Computed values

According to SevenNet-0+D3(BJ) (machine-learned potential), ScSb3Se3Te3 in R3m, rhombohedral has a lowest Γ-point phonon frequency excluding acoustic modes (imaginary reported as negative) of 14.72 cm⁻¹.
According to LDA, hafnium tin oxide (Hf3SnO8) in Amm2, orthorhombic (+2.4% (001) biaxial strain) has an average volume per atom of 11.1 Å³/atom.
At the GGA-PBE level, the Ag-Au-Ni-In compound AgAuNi2In8 in P422, tetragonal (remark: doubtful) shows a density of states within about 0.4 eV of the Fermi energy of 0.442 states/eV per atom.
At the SevenNet-0 (machine-learned potential) level, scandium indium aluminum oxide (ScInAl2O6) in R3, rhombohedral (remark: without LO-TO splitting) shows an ω_max(Γ) of 665 cm⁻¹.